r²SCAN predicts that an H atom (neighbours Zn at 1.65 Å (which has 3 O), Ga at 1.70 Å (4 O); nearest O at 2.43 and 2.44 Å) at an O vacancy holding one H (charge 0; as H on metal; the missing O was bonded to 1 In, 1 Ga and 1 Zn; nearest metals Zn at 1.4 Å, Ga at 2.0 Å, In at 3.0 Å, In at 3.2 Å and Ga at 3.3 Å) in a-InGaZnO4 (cooling rate 270 K/ps) (remark: not checked against measurements; a learned potential made the glass; it may ionize in a larger cell; this form is never the stable one in HSE06) has a ¹H isotropic hyperfine coupling constant of 14.5 MHz, a smallest-magnitude principal value of the ¹H hyperfine tensor of 13.3 MHz, a ¹H hyperfine coupling tensor principal component (intermediate in magnitude) of 14.0 MHz and a largest-magnitude principal value of the ¹H hyperfine tensor of 16.3 MHz.

HSE06 on r2SCAN geometries predicts that an H atom (neighbours Zn at 1.64 Å (which has 3 O); nearest O at 2.26 and 2.38 Å; H at 2.12 Å) with the most spin in its sphere at an O vacancy holding two H (charge +1; as two H on metals; the missing O was bonded to 2 Ga and 2 Zn; nearest metals Ga at 2.0 Å, Zn at 2.0 Å, Zn at 2.3 Å, Ga at 2.4 Å and Ga at 3.3 Å) in amorphous Ga-Zn-O with Ga:Zn = 5:1 (remark: a learned potential made the glass; this form is never the stable one in HSE06) has a ¹H isotropic hyperfine coupling constant of 885 MHz, a smallest-magnitude principal value of the ¹H hyperfine tensor of 882 MHz, a ¹H hyperfine coupling tensor principal component (intermediate in magnitude) of 886 MHz and a largest-magnitude principal value of the ¹H hyperfine tensor of 888 MHz.